Calculated properties

| crystal | space group | functional | electron effective mass m* [m_0] |
|---|---|---|---|
| C34H30N4S2 | P-1, No. 2 | r2SCAN+rVV10 | 2.80 |